rock-salt LaSb (space group Fm-3m) / DFT-PBEsol / arithmetic mean of the Voigt and Reuss shear moduli: 30.93 GPa / Hill-averaged Young's modulus: 78.64 GPa / C11: 143.6 GPa / C12: 14.14 GPa / C44: 17.92 GPa / highest Gamma-point phonon wavenumber of the calculated cell: 138.1 cm-1
B2 ScRu (space group Pm-3m) / WC / DOS within ~0.4 eV of EF: 0.908 states/eV per atom